Computed values

the reaction CH3NC(CH3)NCH2* → CH3NC(CH3)NCH* + H* on Ru(0001)
functional: harmonic transition-state theory on r2SCAN+rVV10//rev-vdW-DF2
remark: the same calculation in rev-vdW-DF2 missed its lab check on barriers
log10 of the forward rate constant in s⁻¹ (200 °C): 9.7
log10 of the forward rate constant in s⁻¹ (300 °C): 10.3
log10 of the forward rate constant in s⁻¹ (400 °C): 10.8
log10 of the backward rate constant in s⁻¹ (300 °C, per site at unit coverages): 7.0
log10 of the reaction probability per collision from the gas (300 °C): 0.0

reaction MoO(acac)2(OH)* → MoO2(acac)2* + H* on Mo(321), acac: acetylacetonate
functional: harmonic transition-state theory on rev-vdW-DF2
remark: this method missed its lab check on barriers
log10 of the forward rate constant in s⁻¹ (200 °C): 5.6
log10 of the forward rate constant in s⁻¹ (300 °C): 7.0
log10 of the forward rate constant in s⁻¹ (400 °C): 7.9